Calculated properties

compound	space group	system	functional	remark	electron band mass [m₀]
LaYAl2O6	I-42m	-1.6% uniaxial strain along [100]	DFT-PBEsol	-	0.63
Sn5MgO6	P4mm	-	DFT (LDA)	-	0.35
strontium chromate	No. 141	-	DFT-PBEsol	-	1.34
Al$_3$PAs$_2$	No. 44	-	revPBE	doubtful	0.32